First-principles data

triclinic SbAsP2 in P1 | LDA | lowest optical phonon frequency at Γ (imaginary shown as negative) 88.11 1/cm
tetragonal MgZnSe2 in P4/mmm | PET-OMAD-S (machine-learned potential) | lowest optical phonon frequency at Γ (imaginary shown as negative) 24.00 1/cm
orthorhombic HfV3O8 in C222 | PET-OMat-S (machine-learned potential) | lowest optical phonon frequency at Γ (imaginary shown as negative) -772.4 1/cm
trigonal GaAlNP in P3m1 | PET-OMat-S+D3(BJ) (machine-learned potential) | lowest optical phonon frequency at Γ (imaginary shown as negative) 60.65 1/cm
monoclinic IrCoNi2Si4 in Pm | GFN1-xTB (tight binding) (remark: doubtful: it relaxed to a cell whose proportions differ from the given one's by over 8%) | lowest optical phonon frequency at Γ (imaginary shown as negative) 93.41 1/cm
K4CdAs2 in R-3m | PBE+D3 | lowest optical phonon frequency at Γ (imaginary shown as negative) 32.01 1/cm
tetragonal Pb2TiZrO6 in P4/mmm | SevenNet-0 (machine-learned potential) | lowest optical phonon frequency at Γ (imaginary shown as negative) -280.8 1/cm
tetragonal InAlSb2 in P-4m2, -2.25% (001) biaxial strain | RPBE+D3 | lowest optical phonon frequency at Γ (imaginary shown as negative) 43.85 1/cm
orthorhombic NbW3Se8 in Pmm2 | GFN1-xTB (tight binding) | lowest optical phonon frequency at Γ (imaginary shown as negative) 20.53 1/cm
hexagonal ScNbB4 in P6/mmm | PET-OMAD-S (machine-learned potential) | lowest optical phonon frequency at Γ (imaginary shown as negative) 234.3 1/cm
rhombohedral MgZnO2 in R-3m | rigid-ion Morse (force field) | lowest optical phonon frequency at Γ (imaginary shown as negative) 123.3 1/cm
orthorhombic W3MoO12 in Cmmm | PET-OMat-S (machine-learned potential) | lowest optical phonon frequency at Γ (imaginary shown as negative) -308.1 1/cm
monoclinic SnGeSi2O8 in P2/m, +3% uniaxial deformation along [010] | PBE | lowest optical phonon frequency at Γ (imaginary shown as negative) 144.8 1/cm | relative permittivity εr (electronic contribution, averaged over directions) 4.173 | mean long-wavelength refractive index 2.043
trigonal TaSi4C5 in P3m1 | PET-OMat-S (machine-learned potential) | lowest optical phonon frequency at Γ (imaginary shown as negative) 80.04 1/cm
monoclinic Ga4TeSeS2 in Pm | LDA | lowest optical phonon frequency at Γ (imaginary shown as negative) 47.46 1/cm
hexagonal La2O3 in P-3m1, +3% (0001) biaxial strain, out-of-plane dimension fixed | PBEsol | lowest optical phonon frequency at Γ (imaginary shown as negative) 96.01 1/cm | relative permittivity εr (electronic contribution, averaged over directions) 4.837 | mean long-wavelength refractive index 2.199 | ne − no 0.001; vs measured: unstrained La2O3 (P-3m1): electronic permittivity = 4 (from refractive index squared), refractive index = 2.03 (at 589 nm)